Within HSE06 hybrid DFT, Ag2ZnGeTe4 (space group Pc) is found to have a calculated energy band gap of 1.03 eV. γ-Bi₂MoO₆ was studied in r²SCAN+U, where its mass density equals 8.08 g/cm³ and its energy relative to competing phases equals -20 meV/atom. When it is measured, the density is 8.28 g/cm³ (koechlinite, X-ray density). Within r²SCAN+rVV10, trigonal Cs₆H₂Pd (space group P3̄m1, No. 164) is found to have a signed spin polarisation of the current (majority +, minority −) of 4 %, a root-mean-square Fermi speed ⟨v_F²⟩^(1/2) of 4.01 10⁵ m/s, a lowest plasma frequency ωp along any direction of 0.83 eV, a ρ0λ of 53.9 10⁻¹⁶ Ω m², a ρ0λ along the optimal transport axis of 38.4 10⁻¹⁶ Ω m² and a ρλ along the worst axis of 277.4 10⁻¹⁶ Ω m². Within r2SCAN meta-GGA, cubic N₄NbTi₃ (space group Pm3̄m, No. 221) is found to have a logarithmic average phonon frequency ω_log in r2SCAN of 24.5 meV, a London magnetic penetration depth of the defect-free crystal from r2SCAN of 35 nm, a r2SCAN superconducting coherence length in the clean limit of 19 nm, a Fermi-surface variation of the superconducting energy gap Δ calculated with r2SCAN of 43 % and a λ⟨ω²⟩ (r2SCAN) of 1316 meV².